Computed values

Within HSE06 hybrid DFT, interstitial H in amorphous In-Al-Zn oxide (In:Al:Zn = 3:1:2) (154-atom sample no. 1, Fermi level at the conduction band minimum, against ½H2) (remark: a learned potential made the glass; not checked against measurements) is found to have a lowest defect formation energy over all sites, charge state +1 of -1.07 eV and an energy of formation at the most favourable site (charge -1, only the hydride included at -1) of 0.70 eV.